Calculated properties

Crystal & Symmetry & Method & d ln μ/d ln V of the magnetic moment μ & Bulk modulus (K) [GPa] \\
\hline
GeV4Se4S4 & F-43m & r2SCAN meta-GGA & 0.45 & 66.5 \\
MnPd$_{12}$Cu$_3$ & P4/mmm & r2SCAN meta-GGA & 0.91 & 174 \\
TiFe$_7$ & Im$\bar{3}$m & r2SCAN meta-GGA & 0.89 & 156 \\
Mn$_2$CoSi & I4/mmm & r2SCAN meta-GGA & 1.49 & 162 \\